First-principles data

rSCAN run on Mg6As3Bi in R-3m (remark: doubtful: it includes the strain energy of another functional's geometry) finished: formation energy = -0.50 eV/atom
rev-vdW-DF2 run on TaReS2Te2 in P3m1 finished: formation energy = -0.40 eV/atom
DFT (PBE) run on ErCoZn3 in Pm-3m finished: formation energy = -0.21 eV/atom
DFT-LDA run on As2Sb2Se3Te3 in C2/m finished: formation energy = -0.06 eV/atom
DFT (PBEsol) run on MgAl2S2Se2 in C2 finished: formation energy = -1.07 eV/atom
MACE-MPA-0 (machine-learned potential) run on W2Re2S3Te5 in Pm (remark: doubtful: it includes the strain energy of another functional's geometry) finished: formation energy = -0.19 eV/atom
PET-OMat-S (machine-learned potential) run on GaAlB2N4 in P3m1 finished: formation energy = -0.73 eV/atom
r2SCAN meta-GGA run on Cu3Ag3Sn2 in Pmm2 (remark: doubtful: it includes the strain energy of another functional's geometry) finished: formation energy = 0.10 eV/atom
DFT (PBEsol) run on Ag2In2SeTe3 in Pm, Pm atomic arrangement with 58% mixed pairs finished: formation energy = -0.22 eV/atom
DFT-LDA run on Mg2CuZnO4 in P4/mmm (remark: doubtful: it includes the strain energy of another functional's geometry) finished: formation energy = -2.12 eV/atom
r2SCAN meta-GGA run on Pb2SnGe in P-4m2 finished: formation energy = 0.19 eV/atom
DFT (PBE) run on Sn2Ge5Si5 in P3m1 finished: formation energy = 0.09 eV/atom
MACE-MPA-0 (machine-learned potential) run on Lu2Si3O9 in P6_3/mcm finished: formation energy = -3.27 eV/atom
PET-OMat-S (machine-learned potential) run on Nb2CSn MAX phase in P6_3/mmc finished: formation energy = -0.46 eV/atom
PBE+D3 run on Ag5HgSbO6 in P-31c (remark: doubtful: it includes the strain energy of another functional's geometry) finished: formation energy = -0.54 eV/atom
MACE-MPA-0 (machine-learned potential) run on CaZn3Te4 in Amm2 finished: formation energy = -0.64 eV/atom
PW91 run on KLiTaNbO6 in R3 (remark: doubtful: it includes the strain energy of another functional's geometry) finished: formation energy = -2.66 eV/atom
DFT (PBEsol) run on MgCd2CoO4 in P3m1 (remark: not the ground state) finished: formation energy = -1.26 eV/atom
PET-OMat-S (machine-learned potential) run on ordered GeS0.2Te0.8 in I4/mmm finished: formation energy = -0.07 eV/atom
r2SCAN meta-GGA run on 6H-SiC in P6_3mc, initially P63mc finished: formation energy = -0.36 eV/atom [lab value: formation enthalpy = -65.2 kJ/mol (6H, 298 K)]
SevenNet-l3i5+D3(BJ) (machine-learned potential) run on Rb2SnI6 in Fm-3m finished: formation energy = -1.19 eV/atom
DFT (PBE) run on IrCoAl2 in P4/mmm finished: formation energy = -0.78 eV/atom
r2SCAN meta-GGA run on BaSrPb2O6 in Cmmm finished: formation energy = -1.89 eV/atom
WC run on InAlPSb in P-4m2 finished: formation energy = -0.18 eV/atom